Calculated properties

[r²SCAN] SrNi4O8 (R-3m): maximum atomic magnetic moment μ_max = 1.66 μ_B, volume magnetization μ0M = 0.00 T, energy of the lowest non-ferromagnetic order relative to the ferromagnetic state = -5 meV per magnetic atom
[r²SCAN] BaInO3 (Pm-3m): maximum atomic magnetic moment μ_max = 0.33 μ_B, volume magnetization μ0M = 0.15 T, magnitude of the spin polarisation of the Fermi-level density of states = 100 %, energy of the lowest non-ferromagnetic order relative to the ferromagnetic state = 20 meV per magnetic atom